Compound; Symmetry; System; Theory; Remark; Result; observed
SnSi3CGe3; Pm; +3% biaxial strain in the (001) plane; DFT (r2SCAN); -; "D(E) averaged from about 0.2 eV below to about 0.2 eV above E_F 0.115 states/eV per atom; strain energy per atom 18.27 meV atom⁻¹; ⟨σ_∥⟩ (tension positive) 4.750 GPa"; -
WZrSe3Te; P3m1; with the lattice vectors of WMoSe3Te; rev-vdW-DF2; -; D(E) averaged from about 0.2 eV below to about 0.2 eV above E_F 0.380 states/eV per atom; -
TaNbC2; P-6m2; -; DFT (PBE); -; "D(E) averaged from about 0.2 eV below to about 0.2 eV above E_F 0.450 states/eV per atom; mean Fermi velocity ⟨v_F⟩ 5.915 10⁵ m/s"; -
ReTaAs3; Cm; +1% biaxial strain in the (100) plane; DFT (PBEsol); -; "D(E) averaged from about 0.2 eV below to about 0.2 eV above E_F 0.372 states/eV per atom; strain energy per atom 3.033 meV atom⁻¹; ⟨σ_∥⟩ (tension positive) 2.807 GPa"; -
CaMnN2; P63/mmc; ε_biax = +1% in the (11-20) plane; DFT (PBE); doubtful; "D(E) averaged from about 0.2 eV below to about 0.2 eV above E_F 0.110 states/eV per atom; spin polarization near E_F 29.24 %"; -
RuCo2; P-3m1; on the lattice of FeCo2; DFT (PBE); -; "D(E) averaged from about 0.2 eV below to about 0.2 eV above E_F 1.321 states/eV per atom; mean Fermi velocity ⟨v_F⟩ 3.526 10⁵ m/s; spin polarization near E_F -14.90 %; maximum atom-resolved spin moment 1.208 μ_B"; -
Ti; Fm-3m; -; DFT (LDA); -; "D(E) averaged from about 0.2 eV below to about 0.2 eV above E_F 1.586 states/eV per atom; mean Fermi velocity ⟨v_F⟩ 3.784 10⁵ m/s; Hill-averaged shear modulus G_H 35.66 GPa; Hill-averaged Young's modulus 97.59 GPa; elastic stiffness constant C11 147.8 GPa; elastic stiffness constant C12 111.2 GPa"; Ti (P63/mmc): shear modulus 45 GPa (298 K, annealed), Young's modulus 115.7 GPa (293 K)
SnSi4C; P3m1; ε_biax = -1.6% in the (0001) plane; DFT (PBEsol); -; "D(E) averaged from about 0.2 eV below to about 0.2 eV above E_F 0.265 states/eV per atom; ⟨σ_∥⟩ (tension positive) -0.999 GPa"; -